Calculated properties

| formula | space group | system | theory | result | experiment |
|---|---|---|---|---|---|
| MoN2W | P6_3/mmc | neutral tungsten vacancy defect, (0001) biaxial strain ε = +0.75% (indexed on the ordered crystal's axes), 32 atoms per cell, elemental reference states | SevenNet-0 (machine-learned potential) | formation enthalpy 0.66 eV | - |
| yttrium(III) oxide (Y2O3) | P2_1/m | - | GGA-PBEsol | E_form -3.63 eV atom⁻¹ | Y2O3 (Ia-3): formation enthalpy -1906.7 kJ/mol |